According to r2SCAN meta-GGA, BaAu2AgZn2 [P-3m1] has a formation energy of -0.44 eV per atom.

At the r2SCAN meta-GGA level, Ga8As5Sb3 [R3m] shows a formation energy of -0.34 eV per atom.

According to r2SCAN meta-GGA, KTaSe2 [#187] has a formation energy of -1.06 eV per atom.

According to HSE06 hybrid DFT, YPt4Ag [#216] (remark: doubtful: it includes the strain energy of another functional's geometry) has a formation energy of -0.85 eV per atom.